{"compound": "C14H10In2Cl4O4", "space_group": "P-1", "method": "r²SCAN+D3(BJ)", "formation energy [eV/atom]": -0.52}
{"compound": "Mg2Sn2P3As", "space_group": "C2", "method": "PBEsol+D3", "remark": "doubtful: it includes the strain energy of another functional's geometry", "formation energy [eV/atom]": -0.31}
{"compound": "Ti2SnSe6", "space_group": "C2/m", "method": "r²SCAN-L", "remark": "doubtful: it includes the strain energy of another functional's geometry", "formation energy [eV/atom]": -0.92}
{"compound": "Hf5SSe4Te5", "space_group": "P3m1", "method": "N12", "remark": "doubtful: it includes the strain energy of another functional's geometry", "formation energy [eV/atom]": -1.02}
{"compound": "IrTaTi2", "space_group": "Ama2", "method": "LAK", "remark": "doubtful: it includes the strain energy of another functional's geometry", "formation energy [eV/atom]": -0.61}
{"compound": "VTiGe", "space_group": "I4/mmm", "method": "r2SCAN", "formation energy [eV/atom]": -0.64}
{"compound": "NiIrRaSe6", "space_group": "P-6m2", "method": "HSE06", "remark": "doubtful: it includes the strain energy of another functional's geometry", "formation energy [eV/atom]": -0.46}
{"compound": "Al4Au3Co", "space_group": "P-3m1", "method": "RPA@r²SCAN", "formation energy [eV/atom]": -0.24}
{"compound": "Cd2Si2SbPAs2", "space_group": "C2", "method": "AM05", "remark": "doubtful: it includes the strain energy of another functional's geometry", "formation energy [eV/atom]": -0.07}
{"compound": "Pb4N2HBr", "space_group": "R-3m", "method": "r2SCAN", "formation energy [eV/atom]": 0.20}
{"compound": "Al4RhNi", "space_group": "P3m1", "method": "PBEsol", "formation energy [eV/atom]": -0.39}
{"compound": "Zr5Al2C2N", "space_group": "R-3m", "method": "OFR2", "remark": "doubtful: it includes the strain energy of another functional's geometry", "formation energy [eV/atom]": -1.02}